crystal	space group	system	functional	remark	result
Pb3Cd3S2Se4	#99	ε_biax = +0.8% in the (110) plane	r2SCAN	doubtful: the result may have an error that comes from the set-up or the analysis	largest Pb–ligand distance in the first coordination shell 3.329 Å
Pb2HfTiO6	Pmm2	+1% biaxial strain in the (100) plane	PBEsol	-	largest Pb–ligand distance in the first coordination shell 2.899 Å; out-of-plane strain ε⊥ for the (100) orientation -0.702 %
Pb2LaNbO6	#12	ε_biax = +1% in the (010) plane	PBE	-	largest Pb–ligand distance in the first coordination shell 2.575 Å; out-of-plane strain ε⊥ for the (010) orientation -0.750 %
BaPbTi2O6	Pmm2	+1.6% biaxial strain in the (010) plane	PBEsol	-	largest Pb–ligand distance in the first coordination shell 2.833 Å; out-of-plane strain ε⊥ for the (010) orientation -1.034 %
Pb3F5I	#36	pressure: 1.5 GPa	PBEsol	-	largest Pb–ligand distance in the first coordination shell 2.976 Å; ΔV/V0 -3.887 %
PbSnSTe	#25	-	r2SCAN	-	largest Pb–ligand distance in the first coordination shell 3.220 Å
PbZrO3	#38	[010] axis strained uniaxially by -1.5%	PBEsol	-	largest Pb–ligand distance in the first coordination shell 2.639 Å; average lateral strain 0.524 %
Y2CoZn4Pb4	#25	-	PBE	-	largest Pb–ligand distance in the first coordination shell 3.513 Å